compound & case & method & result \\
\hline
gaseous Nb(CH3)2F3 & - & ωB97X-D3(BJ) & electric dipole magnitude 1.62 D \\
gaseous IrH(Me-amd)(OH)(CO)2 & Me-amd: N,N'-dimethylacetamidinate & ωB97X-D3(BJ) & electric dipole magnitude 1.95 D \\
gaseous WHCp2Br & - & ωB97X-D3(BJ) & electric dipole magnitude 5.21 D \\
gaseous PtH(CH2CHCH2)2(SiH3) & - & ωB97X-D3(BJ) & electric dipole magnitude 3.28 D \\
gaseous Pt(MeCp)(CH3)Cl2 & - & ωB97X-D3(BJ) & electric dipole magnitude 7.62 D \\
gaseous Mo((CH3)3CNH)F4 & - & ωB97X-D3(BJ) & electric dipole magnitude 4.12 D \\
gaseous Ir(N(CH3)2)(CO)4 & - & ωB97X-D3(BJ) & electric dipole magnitude 1.21 D \\
gaseous Zn2(C9H18NO)2(Et)2 (C9H18NO has SMILES CC1(C)CCCC(C)(C)N1[O-]) & from the crystal with space group P-1, 1 formula unit per primitive cell, an ordered model of a disordered crystal & rev-vdW-DF2 & magnitude of the molecular dipole 0.00 D; harmonic frequency of the softest vibrational mode 9 cm-1; ⟨Zn–O⟩ 1.977 angstrom; ⟨Zn–C⟩ 1.950 angstrom \\
gaseous Nb(OH)3F2 & - & ωB97X-D3(BJ) & electric dipole magnitude 2.06 D \\
gaseous PtH(CH2CHCH2) & - & ωB97X-D3(BJ) & electric dipole magnitude 2.90 D \\
gaseous MnCpBr & - & ωB97X-D3(BJ) & electric dipole magnitude 3.36 D \\
gaseous WBr3F2 & - & ωB97X-D3(BJ) & electric dipole magnitude 0.48 D \\
gaseous BCl2N(C(CH3)(NCH(CH3)2))(CH(CH3)2) & - & ωB97X-D3(BJ) & electric dipole magnitude 6.17 D \\
gaseous Y(NMe2)3 & name: tris(dimethylamido)yttrium & ωB97M-V without VV10//ωB97X-D3(BJ) & permanent dipole moment (PDM) 0.66 D \\
gaseous Al(C2H5)2(OH) & - & ωB97X-D3(BJ) & electric dipole magnitude 1.29 D \\
gaseous TiH(iPr)3 & name: hydridotriisopropyltitanium & ωB97M-V without VV10//ωB97X-D3(BJ) & permanent dipole moment (PDM) 1.10 D \\